First-principles data

Compound & Space group & System & Theory & Remark & Result \\
\hline
non-crystalline In–Ga–Zn oxide with [In]:[Ga]:[Zn] = 2:1:1 & - & O atom (bonded to 3 In; 3.12 Å from the defect) at interstitial H (charge -1; as H on metal; nearest metals Zn at 1.7 Å, Zn at 1.8 Å, In at 2.1 Å, In at 3.1 Å and In at 3.3 Å) & LAK on r²SCAN geometries & such values missed their lab check; a learned potential made the glass; usually not the lowest form at this charge & ¹⁷O NMR quadrupolar coupling parameter C_Q 3.10 MHz \\
180° domain wall on the (31$\bar{4}$0) plane in wurtzite BN & - & array of kinks spaced 3.5 cells apart on an IDB*, wall moves as the kinks move, -2% equibiaxial strain in the (0001) plane & r²SCAN+rVV10 & not checked against measurements & σ$_{DW}$ 1003.0 mJ/m²; activation energy per unit area for moving the entire domain wall one step 485.6 mJ/m²; critical field for barrierless motion of the entire domain wall at 0 K 69 MV/cm; ΔP (across the wall) 440.2 μC cm⁻² \\
non-crystalline In–Ga–Zn oxide with [In]:[Ga]:[Zn] = 4:1:1 & - & In atom (bonded to 6 O; 3.24 Å from the defect) at an O vacancy holding one H (charge +1; as H on metal; the missing O was bonded to 3 In and 1 Ga; nearest metals In at 2.2 Å, In at 2.3 Å, Zn at 2.8 Å, In at 2.8 Å and Ga at 3.3 Å) & r²SCAN & such values missed their lab check, which had only other elements; a learned potential made the glass & ¹¹⁵In C_Q -179 MHz; asymmetry parameter η of the electric field gradient tensor 0.81 \\
4H-silicon carbide & P6$_3$mc, No. 186 & substitutional Pd on the Si site, 4H structure, defects on Si(h) at 1 × 10²⁰ cm⁻³, charge -1, 3 unpaired spins, phonon scattering by carriers excluded, 300 K, BTE-RTA & HSE06 (partly with r²SCAN force constants) + T-matrix and Boltzmann transport & the same calculation in r2SCAN missed its lab check on dopants that give free carriers; the defect's scattering is probably a little low; leaves out scattering by the defect's spin or reorientation; from a small supercell, whose images affect the defect strongly & vibrational frequency below which modes carry 50% of the phonon heat flux 2.6 THz; cutoff phonon mean free path for 50% accumulation of κ$_{lat}$ 1100 nm \\
bare a-InGaZnO$_4$ surface & - & Si atom (in C6H18N3Si; bonded to 3 N, and to O of the surface) of reacted SiH(NMe2)3 (split into C6H18N3Si (on O and Zn) and H (on Ga)), adsorbed at a surface density of 0.86 × 10¹⁴ per cm² & HSE06 ΔSCF on r²SCAN+rVV10 geometries & its lab check passed, but had no case like this; one small patch, and a learned potential made the glass; other products may be lower & silicon 2p3/2 ionisation energy referred to the adsorbate-free surface's vacuum level after calibration against a single measured line 107.57 eV \\
CF4 adsorbed on Si(110), with one H on each top Si atom & - & coverage 0.80 per nm², intact & HSE06-D3//r²SCAN+rVV10 & not checked against measurements & adsorbate binding energy E$_b$ (more negative = stronger binding) -0.11 eV \\
CH$_2$C(O)CHC(O)CHO* → CH$_2$C(O)CHC(O)CO* + H* on Cu(111) & - & - & harmonic transition-state theory on RPBE//rev-vdW-DF2 & - & decadic logarithm of the forward rate coefficient in s⁻¹ at 200 °C 6.7; decadic logarithm of the forward rate coefficient in s⁻¹ at 300 °C 7.9; decadic logarithm of the forward rate coefficient in s⁻¹ at 400 °C 8.7; log10(k$_{rev}$/s⁻¹) at 300 °C, per site at unit coverages 8.9 \\
gas-phase reaction Zn(OH)2 → Zn(OH) + OH & - & - & ωB97M(2)//PBE0-D3(BJ) & not checked against measurements & bond strength as the dissociation enthalpy at T = 298 K 415.2 kJ/mol \\
aqueous conversion of [Ru(C2H7NO)(H2O)4]³⁺ (octahedral, doublet, ligand bound by 1 alcohol OH and 1 amine N, protonated at coordinated alcohol O) to [Ru(C2H7NO)(H2O)5]³⁺ (octahedral, doublet, ligand bound by 1 amine N, protonated at alcohol O) & - & balanced by liquid water; ligand, in any protonation state: ethanolamine & LC-ωPBE-D3(BJ)/SMD//B3LYP-D4 with no outer waters & not checked against measurements & Gibbs energy change under standard-state conditions at 25 °C 18.1 kJ/mol \\
free-standing (110) slab of monoclinic (P21/c) ZrO$_2$ with 8 cation layers & - & biaxial strain ε = -1.5%, bare surfaces & one-shot HSE06 on r²SCAN+rVV10 orbitals and geometries & this method missed its lab check; the k-mesh can miss a band edge & bulk-referenced ionization potential (average of the two surfaces) 6.92 eV \\
In-Zn-O in the amorphous phase (In:Zn at. ratio 1:1) & - & O atom (bonded to 2 In and 2 Zn; 3.16 Å from the defect) at an O vacancy (charge +2; the missing O was bonded to 1 In and 3 Zn; nearest metals Zn at 2.3 Å, Zn at 2.3 Å, Zn at 2.5 Å, In at 2.5 Å and Zn at 3.0 Å) & r²SCAN & not checked against measurements; a learned potential made the glass; without the cell's charged background, about 0.2 eV higher per unit of positive charge; with the core hole its sign may differ & initial-state O 1s core-level shift (CLS) from the mean O binding energy in the defect-free film 0.35 eV; initial-state ΔBE(O 1s) vs. the same atom without the defect 0.25 eV \\
vacancy-compensated antipolar Pbca-ZrO$_2$ (6.25 cation% Al, 6.25 cation% Gd, 3.12% of O sites vacant) & - & σ = 0, single SQS configuration, Zr$_{28}$Al$_2$Gd$_2$O$_{62}$ & r²SCAN & not checked against measurements & pseudocubic short-axis length 5.075 Å; intermediate pseudocubic lattice parameter 5.104 Å; max(a$_{pc}$, b$_{pc}$, c$_{pc}$) 5.238 Å \\
clean Mo(110) & - & reaction HfCp(OMe)3 → Hf(OMe)3* + C5H5* (HfCp(OMe)3 = (cyclopentadienyl)trimethoxohafnium), in-plane cell area 1.12 nm², pressure of the gas 10 Pa & transition-state theory on r²SCAN+rVV10 & this method missed its lab check on sticking probabilities; crowded by its periodic images; from a constrained structure, not a true saddle; the product can fall back, so it assumes a further step that takes 1 s; with estimated vibrations & log10 of the net rate per site in s⁻¹ at 150 °C, ignoring competing reactions 1.6; log10 of the net rate per site in s⁻¹ at 250 °C, ignoring competing reactions 3.5; log10 of the net rate per site in s⁻¹ at 350 °C, ignoring competing reactions 3.5; log10 of the net rate per site in s⁻¹ at 450 °C, ignoring competing reactions 3.0 \\
Br-atom loss on electron ionization of gaseous AlBrI (products: AlI⁺ + Br + 2 e⁻) & - & - & r²SCAN-D4//ωB97X-D3(BJ) & not checked against measurements & thermochemical reaction threshold ΔE(0 K) 11.27 eV \\
Ce-substituted HfO$_2$ with the tetragonal P42/nmc structure and an Ce cation fraction of 25% & - & σ = 0, single SQS configuration, Hf$_{24}$Ce$_8$O$_{64}$ & LDA & the tetragonal cell is distorted, and is tetragonal only on average & pseudocubic short-axis length 5.097 Å; intermediate pseudocubic lattice parameter 5.104 Å; max(a$_{pc}$, b$_{pc}$, c$_{pc}$) 5.168 Å \\
periodic (110) heterostructure of rutile-structured TiO$_2$ and ZrO$_2$ & - & alternating 2 and 1 cation planes, relaxed to zero stress, space group P$\bar{1}$, ideal rutile axes with a ≤ b, single-domain response at constant strain and 0 K & r²SCAN+rVV10 with PBEsol's Born charges and ε∞ & this method missed its lab check; the rutile cell can't hold a distortion that may lower it; undoped rutile TiO2 comes out much too soft & lowest principal static dielectric constant 25.9; median eigenvalue of the static permittivity tensor ε$_s$ 73.1; static dielectric constant ε$_s$ (largest principal component) 115 \\